formula; case; theory; remark; reaction energy per H₂O taken up by the bare film (negative if exothermic) [eV]
unsupported (001) nanosheet comprising 6 cationic layers of orthorhombic Pca21-Hf₀.₅Zr₀.₅O₂; polar axis: c, cation order: alternating Hf/Zr planes, H₂O uptake per face: 1 per 26 Å² cell, face labels: by as-cut polarization; r2SCAN+rVV10; "this method missed its lab check; the film left that phase as it relaxed, and what it became depends on the search; rough, as the bare film leaves this phase"; -1.955